Computed values

Compound	Symmetry	Case	Functional	Remark	Result	experimental value
InSiTe₃	-	Ga replacing In (GaIn) in a sheet, 1 of 6 replaced	r²SCAN	-	lattice parameter a 7.086 Å; thickness between the outermost atoms 3.803 Å; mean dopant-site bond length (CN = 6) 2.903 Å; relative change in area per atom -0.897 %	-
CsKSr₂Bi₂	No. 99	-	HSE	-	hole effective mass mh* harmonically averaged over directions 0.758 mₑ	-
Hf₁₅B₃CN₁₁	No. 8	-	HSE12s	-	average DOS within approximately ±0.4 eV of the Fermi level 0.193 states/eV per atom	-
SnSi7	P2/m	P substituting for Si (site 5 of 7), 1 in 28	LAK	-	theoretical maximum gap around the Fermi energy 0.304 eV; theoretical energy gap between occupied and unoccupied states 0.000 eV	-
AgCu (001) surface	No. 11	d_slab = 12.0 Å	r²SCAN	-	average DOS within approximately ±0.2 eV of the Fermi level 0.286 states/eV per atom	-
BaSrTe₂ (110) surface	No. 123	d_slab = 10.2 Å	rev-vdW-DF2	-	IP 4.50 eV	-
RhAsS (001) surface	No. 198	d_slab = 11.5 Å	sX-LDA	-	theoretical VBM–CBM gap 0.66 eV	bulk RhAsS (phase not stated): band gap = 1.2 eV
LiSr₂RuO₆	No. 87	-	SevenNet-l3i5 (machine-learned potential)	-	elastic stiffness c44 18.91 GPa; Poisson's ratio (Hill) 0.398; polycrystalline P-wave velocity 4.998 km/s; vt (polycrystal) 2.055 km/s; Debye temperature (elastic) 299.9 K	-
BC8 elemental silicon	-	substitutional Mo impurity (MoSi), 1 of 64 replaced	GGA-PBEsol	doubtful: the moment doesn't fit the electron count, so bands are partly filled on this k-mesh	net magnetic moment of the simulation cell (spin only) 1.669 Bohr magnetons; largest atomic spin magnetic moment 0.760 Bohr magnetons	-
Mg4Y5Zn	P4/mmm	(101) surface, 10.8 Å film	GGA-PBEsol	-	γ_surf 1.14 J/m^2	-
LaNi₂Zn₅ (010) surface	No. 71	d_slab = 3.6 Å	r²SCAN	-	theoretical VBM–CBM gap 0.00 eV	-
wolframite-type zinc molybdenum oxide	-	Pd replacing Zn (PdZn), 1 of 4 replaced	r2SCAN+D3(BJ)-ATM	-	energy of substitution 3.14 eV	-
rock-salt gallium monotelluride	No. 225	Cd replacing Ga (CdGa), 1 of 16 replaced	HSE	-	energy of substitution -0.26 eV	-
TaCrGe (10-10) surface	No. 189	d_slab = 5.8 Å	HSE	-	net spin moment 0.55 μB/atom	-
Ni₃Cu (010) surface	No. 12	d_slab = 3.7 Å	HSE	doubtful: it includes the strain energy of another functional's geometry	γ_surf 1.46 J/m^2	-
sodium hexafluorostannate(IV) (Na₂SnF₆)	No. 162	Cl replacing F (ClF), 1 of 36 replaced	r²SCAN	doubtful: the cell isn't fully relaxed	energy of substitution 2.52 eV	-
BaMnFeP₂ (100) surface	No. 119	d_slab = 5.7 Å	GGA-PBEsol	-	net spin moment 0.78 μB/atom	-
Cs₂Mg₂Zn₆AsP₅	No. 42	-	HSE	-	theoretical VBM–CBM gap 1.33 eV	-
Sn2Si5	C2/m	-	GGA-PBEsol	-	cell volume per atom 23.7 Å3/atom	-
HfTiAsP	P-3m1	(11-20) surface, 3.6 Å film	GGA-PBEsol	-	γ_surf 1.44 J/m^2	-
CaCu₄P₂	No. 166	Co replacing Cu (CoCu) (6-fold site), 1 of 16 replaced	HSE	-	average DOS within approximately ±0.4 eV of the Fermi level 0.162 states/eV per atom	-
PdCuZnAl (110) surface	No. 216	d_slab = 6.3 Å	GGA-PBEsol	doubtful: the k-mesh, or the interpolation on it, may be too coarse	electron work function 4.80 eV	-
CrVP2O8F2	P-1	-	BLYP+U	-	largest atomic spin magnetic moment 2.819 Bohr magnetons	-
Hf₂NbSnS₈	No. 10	2D form, N = 2 layers	r2SCAN+D3(BJ)-ATM+SOC	-	theoretical VBM–CBM gap 0.00 eV	-